According to LAK, Mg$_{2}$AgAuSb$_{2}$ in P$\bar{4}$m2, No. 115 (remark: doubtful: it includes the strain energy of another functional's geometry) has an excess enthalpy over a mechanical mixture of F$\bar{4}$3m MgAgSb and F$\bar{4}$3m MgAuSb of 2.514 meV atom⁻¹.